crystal, space group, case, method, remark, result
trigonal Mg2SiO4 (magnesium orthosilicate), No. 164, "nitrogen substitutional on oxygen (NO) (site 2 of 2), 12.5% N doping", DFT-r2SCAN, -, total spin magnetic moment of the cell 1 μB; maximum local spin moment 0.543 μB
tetragonal ordered In0.5Ga0.5N, No. 122, "cadmium substitutional on gallium (CdGa), substituted fraction x = 1/8", PBEsol+D3(BJ), doubtful, total spin magnetic moment of the cell 0.402 μB; maximum local spin moment 0.033 μB
α-silicon nitride, -, "carbon substitutional on nitrogen (CN) (site 2 of 4), substituted fraction x = 1/16", mBJ, -, total spin magnetic moment of the cell 1 μB; maximum local spin moment 0.417 μB
cubic F6O4PbZr3, No. 225, "neutral vacant zirconium site (VZr), 28-atom host supercell", DFT-PBEsol, doubtful, total spin magnetic moment of the cell 0.001 μB; maximum local spin moment 0.000 μB
ZnPS3, C2/m, "neutral Zn-on-P antisite, 30-atom cell", DFT-r2SCAN, -, total spin magnetic moment of the cell 1 μB; maximum local spin moment 0.129 μB
trigonal S6Sn2Ti, No. 164, "tantalum substitutional on titanium (TaTi), substituted fraction x = 1/4", vdW-DF2, doubtful, total spin magnetic moment of the cell 0.333 μB; maximum local spin moment 0.087 μB
monoclinic ordered Hf0.75Zr0.25S1.5Se0.5, No. 8, "arsenic substitutional on sulfur (AsS) (site 5 of 6), substituted fraction x = 1/12", DFT-PBE, doubtful, total spin magnetic moment of the cell 0.445 μB; maximum local spin moment 0.232 μB
cubic C7Ge, No. 215, "neutral interstitial hydrogen atom (H_i), 64-atom host supercell", DFT-r2SCAN, -, total spin magnetic moment of the cell 1 μB; maximum local spin moment 0.276 μB
monoclinic ordered Ge0.75Si0.25O2, No. 12, "neutral vacant germanium site (VGe) (site 1 of 2), 48-atom host supercell", PBE+rVV10L, -, total spin magnetic moment of the cell 3.926 μB; maximum local spin moment 0.546 μB
MgCdPCl, I212121, "Ge substituting for P, 1 in 8", DFT-PBE, -, total spin magnetic moment of the cell 1.004 μB; maximum local spin moment 0.271 μB
trigonal ordered Sn0.2Si0.8C, No. 156, "neutral carbon self-interstitial (C_i), 30-atom host supercell", HSE06@PBE, -, total spin magnetic moment of the cell 2 μB; maximum local spin moment 0.232 μB
orthorhombic ordered Ba0.5Sr0.5TiO3, No. 38, "nitrogen substitutional on oxygen (NO) (site 3 of 3), 16.7% N doping", DFT-PBEsol, -, total spin magnetic moment of the cell 1 μB; maximum local spin moment 0.467 μB
tetragonal ordered Ba0.5Ca0.5WO4, No. 82, "yttrium substitutional on calcium (YCa), substituted fraction x = 1/4", DFT-r2SCAN, -, total spin magnetic moment of the cell 1 μB; maximum local spin moment 0.146 μB
ZnO, Imm2, "N substituting for O, under -4.5% of biaxial strain in the (110) plane, 12.5% N", mBJ, doubtful, total spin magnetic moment of the cell 1 μB
Ge5SiN8, R-3m, "Bi substituting for Ge (4-fold site), 1 in 10", DFT-PBEsol, doubtful, total spin magnetic moment of the cell 0.334 μB; maximum local spin moment 0.052 μB
GeSb2SeTe3, -, "neutral vacant germanium site (VGe) in a sheet, 28-atom host supercell", DFT-PBEsol, doubtful, total spin magnetic moment of the cell 0.226 μB; maximum local spin moment 0.040 μB
Ge3Si3N8, R3, "Sb substituting for Ge, 1 in 6", mBJ, doubtful, total spin magnetic moment of the cell 1 μB
trigonal ordered In0.25Ga0.25Al0.5P, No. 156, "neutral interstitial lithium atom (Li_i), 32-atom host supercell", DFT-PBE, doubtful, total spin magnetic moment of the cell 0.421 μB; maximum local spin moment 0.011 μB
BiSi2NbO8, I-4m2, "V substituting for Si (site 1 of 2), 1 in 6", r2SCAN+rVV10, -, total spin magnetic moment of the cell 1 μB; maximum local spin moment 0.434 μB
cubic N2O6Zn, No. 205, "aluminum substitutional on zinc (AlZn), substituted fraction x = 1/4", revPBE, -, total spin magnetic moment of the cell 1 μB; maximum local spin moment 0.046 μB
hexagonal Mn3O8Zn2, No. 186, "aluminum substitutional on zinc (AlZn) (4-fold site), substituted fraction x = 1/4", DFT-PBE, -, total spin magnetic moment of the cell 17 μB; maximum local spin moment 2.639 μB
monoclinic ordered Hf0.25Ti0.75O2, No. 8, "neutral vacant oxygen site (VO) (site 1 of 8), 36-atom host supercell", DFT-PBEsol, "doubtful: the moment doesn't fit the electron count, so bands are partly filled on this k-mesh", total spin magnetic moment of the cell 0.667 μB; maximum local spin moment 0.127 μB
cubic Ho3N4Sc, No. 221, "neutral vacant nitrogen site (VN) (next to 6 Ho), 32-atom host supercell", DFT-r2SCAN, "not the ground state; doubtful: the cells may be in different spin or electronic states, so their differences needn't come from the stated change", total spin magnetic moment of the cell 47.39 μB; maximum local spin moment 3.920 μB
ZrNCl (zirconium nitride chloride), -, "selenium substitutional on chlorine (SeCl) in a sheet, substituted fraction x = 1/8", DFT-PBEsol, -, total spin magnetic moment of the cell 1 μB; maximum local spin moment 0.299 μB
monoclinic ordered Hf0.5Zr0.5Br4, No. 3, "sulfur substitutional on bromine (SBr) (site 2 of 4), substituted fraction x = 1/32", optB88-vdW, -, total spin magnetic moment of the cell 1 μB; maximum local spin moment 0.766 μB
trigonal Cu2InO4Sc, No. 164, "neutral vacant scandium site (VSc), 32-atom host supercell", DFT-PBEsol, doubtful, total spin magnetic moment of the cell 3 μB; maximum local spin moment 0.220 μB
BiSbSe2Te, -, "neutral vacant tellurium site (VTe) (next to 4 Bi and 2 Sb) in a sheet, 20-atom host supercell", DFT-PBE, doubtful, total spin magnetic moment of the cell 0.219 μB; maximum local spin moment 0.040 μB
InGa3Al2N6, P3m1, "C substituting for N (next to 4 Al), 1 in 18", DFT-PBE, -, total spin magnetic moment of the cell 0.989 μB; maximum local spin moment 0.261 μB
tetragonal ordered Sn0.25Si0.75, No. 115, "neutral vacant silicon site (VSi) (next to 2 Si and 2 Sn), 32-atom host supercell", DFT-r2SCAN, "doubtful: the moment doesn't fit the electron count, so bands are partly filled on this k-mesh", total spin magnetic moment of the cell 1.154 μB; maximum local spin moment 0.137 μB
B2 cobalt monosilicide, -, "nickel substitutional on cobalt (NiCo), substituted fraction x = 1/16", DFT-r2SCAN, doubtful, total spin magnetic moment of the cell 12.57 μB
rhombohedral ordered Ge0.125Si0.875C, No. 160, "nitrogen substitutional on carbon (NC) (site 2 of 8), 4.17% N doping", DFT-PBEsol, doubtful, total spin magnetic moment of the cell 0.104 μB; maximum local spin moment 0.005 μB
rhombohedral GaF3 (gallium fluoride), No. 167, "neutral vacant gallium site (VGa), 32-atom host supercell", DFT-r2SCAN, doubtful, total spin magnetic moment of the cell 1 μB